Simulation summary

Compound	Symmetry	System	Method	Atomic volume [Å³/atom]
Rb<sub>2</sub>MgMnF<sub>6</sub>	Fm-3m, cubic	ferromagnetic	r2SCAN	14.2